Formula, Space group, Case, Functional, Remark, "Uniaxial stress, positive in tension [GPa]"
B20 cobalt monosilicide, P2_13, under uniaxial strain of -3% in the [110] direction, DFT-PBEsol, doubtful, -10.75